DFT results

Si0.5Ge0.5(100)-(2×1) with one H per dimer atom, after substituting Br for 4.9 H per nm², 1.23 nm² cell; r²SCAN+rVV10 (remark: one random arrangement of the alloy; this method missed its lab check on level shifts); highest occupied level of the slab's upper half (relative to vacuum) -5.85 eV; lowest unoccupied level of the slab's upper half (relative to vacuum) -4.51 eV
AlN(10-10), with one F on each top Al and one H on each top N, after adsorbing 4.3 HF per nm², 0.93 nm² cell; HSE06//r²SCAN+rVV10 (remark: a rebuilt layer, which a real surface needn't reach); highest occupied level of the slab's upper half (relative to vacuum) -7.54 eV; lowest unoccupied level of the slab's upper half (relative to vacuum) -2.35 eV
Si(110):H (one H per top Si atom) after 4.8 nm⁻² of the H is displaced by F, 1.25 nm² cell; HSE06//r²SCAN+rVV10 (remark: r2SCAN+rVV10 missed its lab check on level shifts); highest occupied level of the slab's upper half (relative to vacuum) -5.92 eV; lowest unoccupied level of the slab's upper half (relative to vacuum) -4.30 eV
OH-covered m-HfO2(001) with 7.6 nm⁻² bridge-bonded OH, after one-for-one Br-for-OH exchange of 1.9 OH nm⁻², 1.05 nm² cell; HSE06//r²SCAN+rVV10; highest occupied level of the slab's upper half (relative to vacuum) -7.37 eV; lowest unoccupied level of the slab's upper half (relative to vacuum) -2.40 eV
fluorine-modified α-quartz SiO2(0001), obtained from the bare siloxane-terminated surface by replacing 0.7 O/nm² with 2 F apiece, 1.44 nm² cell; r²SCAN+rVV10; highest occupied level of the slab's upper half (relative to vacuum) -9.00 eV; lowest unoccupied level of the slab's upper half (relative to vacuum) -1.62 eV
surface obtained from bare rutile TiO2(110) by removing 3.5 O per nm² and incorporating 2 F for every O lost, 1.15 nm² cell; HSE06//r²SCAN+rVV10 (remark: sensitive to the slab's thickness); highest occupied level of the slab's upper half (relative to vacuum) -9.43 eV; lowest unoccupied level of the slab's upper half (relative to vacuum) -5.85 eV
initially clean amorphous InGaZnO4 with 3.4 O atoms per nm² replaced by S, 1.16 nm² cell; r²SCAN+rVV10 (remark: one patch of a glass that a learned potential made); highest occupied level of the slab's upper half (relative to vacuum) -6.62 eV; lowest unoccupied level of the slab's upper half (relative to vacuum) -5.37 eV
initially bare amorphous Al2O3, after adsorbing 9.9 HCl per nm², 1.11 nm² cell; HSE06//r²SCAN+rVV10 (remark: a rebuilt layer, which a real surface needn't reach; one patch of a glass that a learned potential made); highest occupied level of the slab's upper half (relative to vacuum) -8.96 eV; lowest unoccupied level of the slab's upper half (relative to vacuum) -3.15 eV
reconstructed, F-bearing fluorinated wurtzite ZnO(10-10) after substitution of F for O (3.0 O sites per nm², 2 F per site), 1.34 nm² cell; r²SCAN+rVV10 (remark: a rebuilt layer, which a real surface needn't reach); highest occupied level of the slab's upper half (relative to vacuum) -7.80 eV; lowest unoccupied level of the slab's upper half (relative to vacuum) -5.82 eV
a rearranged form of amorphous Si3N4 with NH2 and NH, after adsorbing 1.7 HF per nm², 1.16 nm² cell; r²SCAN+rVV10 (remark: a rebuilt layer, which a real surface needn't reach; one patch of a glass that a learned potential made); highest occupied level of the slab's upper half (relative to vacuum) -4.99 eV; lowest unoccupied level of the slab's upper half (relative to vacuum) -0.71 eV
hydroxylated β-Ga2O3(010) slab with initial terminal and bridging OH densities of 5.8 and 5.8 nm⁻², respectively, and F in place of 11.6 OH per nm², 1.37 nm² cell; HSE06//r²SCAN+rVV10 (remark: a rebuilt layer, which a real surface needn't reach); highest occupied level of the slab's upper half (relative to vacuum) -10.49 eV; lowest unoccupied level of the slab's upper half (relative to vacuum) -5.83 eV
H/InP(110) with 5.4 H atoms nm⁻² adsorbed on the originally clean surface, 1.47 nm² cell; HSE06//r²SCAN+rVV10 (remark: r2SCAN+rVV10 missed its lab check on level shifts); highest occupied level of the slab's upper half (relative to vacuum) -5.22 eV; lowest unoccupied level of the slab's upper half (relative to vacuum) -3.36 eV
rearranged hydroxylated hexagonal La2O3(0001) surface with OH groups, after substitution of Br for 5.0 OH per nm², 1.20 nm² cell; HSE06//r²SCAN+rVV10 (remark: a rebuilt layer, which a real surface needn't reach); highest occupied level of the slab's upper half (relative to vacuum) -7.47 eV; lowest unoccupied level of the slab's upper half (relative to vacuum) -2.67 eV
(10-10)-oriented GaN with a clean surface, 0.99 nm² cell; r²SCAN+rVV10; highest occupied level of the slab's upper half (relative to vacuum) -5.87 eV; lowest unoccupied level of the slab's upper half (relative to vacuum) -3.91 eV